formula; space group; system; method; volume per atom [Å³/atom]
CaHIn₈Sc₇Te₁₆; Cm; without spin polarization; r2SCAN+rVV10; 30.1
silver zinc gallium oxide AgZn₂GaO₄; I4̄2m; -; r²SCAN; 12.6
sodium tin oxide Na₂Sn₂O₃; I2₁3; -; r2SCAN+rVV10; 16.1
Cu₉GaMg₂Sn₄Te₁₆; P4̄; -; r2SCAN+rVV10; 28.7
chromium titanium oxide Cr₂TiO₈; P3̄m1; -; r2SCAN+U+rVV10; 13.3
GaSn4Bi; P-3m1; -; r²SCAN; 34.5
barium zirconium arsenide Ba₄ZrAs₄; P4₂/nmc; -; r2SCAN+rVV10; 35.2
lead magnesium titanium oxide PbMg₃Ti₄O₁₂; R3̄; -; r²SCAN; 11.8